First-principles data

- Ba3Bi2O [Cmcm]: r2SCAN+rVV10 imaginary dielectric function ε_2 (interband only) at 3 eV 6.2, imaginary dielectric function ε_2 (interband only) at 5 eV 5.8